Calculated properties

Ni5Cu6 [C2/m], (010) surface by r²SCAN -> work function 4.68 eV
(31-1)-oriented monoclinic Sc5S7 surface [C2/m, monoclinic] by r2SCAN+rVV10 -> work function 3.62 eV
(100)-oriented orthorhombic MoPd surface [Pmma, orthorhombic] by r²SCAN -> work function 4.88 eV
InHf6N3 [P21/m], (20-1) surface by r²SCAN -> work function 4.12 eV